Compound	System	Functional	Remark	Result
unsupported 2-cation-layer HfO2 (111) slab cleaved from the centrosymmetric orthorhombic Pbcn phase	4.9 x 5.7 x 5.2 Å reference cell for hkl, uncovered surfaces	one-shot HSE06 on r²SCAN+rVV10 orbitals and geometries	not checked against measurements	surface energy (mean of both faces) 1.33 J/m²; energy relative to the bulk monoclinic (P21/c) phase 1066.5 meV per cation; energy of the crystal that it was cut from relative to the bulk monoclinic (P21/c) phase 65.4 meV per cation
isolated slab with 4 metal-atom layers built from bulk antipolar Pbca ZrO2 in the (001) orientation	10.1 x 5.3 x 5.1 Å reference cell for hkl, uncovered surfaces	r²SCAN+rVV10	not checked against measurements; it may have no barrier to the lower form; only metastable	surface energy (mean of both faces) 2.00 J/m²; energy relative to the bulk monoclinic (P21/c) phase 848.0 meV per cation; energy above the lowest structure found for this film 74 meV per cation; magnitude of the difference between its faces' vacuum levels 0.00 eV
unsupported 5-cation-layer Hf0.5Zr0.5O2 (100) slab cleaved from the centrosymmetric orthorhombic Pbcn phase	indices based on a 4.9 × 5.7 × 5.2 Å unit cell, layered Hf/Zr ordering, bare surfaces	r²SCAN+rVV10	not checked against measurements	surface energy (mean of both faces) 2.26 J/m²; energy relative to the bulk monoclinic (P21/c) phase 967.5 meV per cation; energy of the crystal that it was cut from relative to the bulk monoclinic (P21/c) phase 131.9 meV per cation; magnitude of the difference between its faces' vacuum levels 0.00 eV